formula & space group & system & functional & remark & result \\
\hline
(010)-oriented AgCuNiSn surface & P21/m & 4.3 Å film & r²SCAN & - & work function 4.4 eV \\
MgCd2Se3 & Imm2 & (010) surface, 12.8 Å film & HSEsol & - & electron affinity 4.2 eV \\
AlSiO3 & - & (10-10)-oriented film, about 8 Å thick (on the ordered crystal's own axes) & optB88-vdW & - & electron affinity 2.4 eV \\
LuAlO3 & Imma & In_{Al}, 1 in 8 & HSE & doubtful: it includes the strain energy of another functional's geometry & substitution energy 5.6 eV \\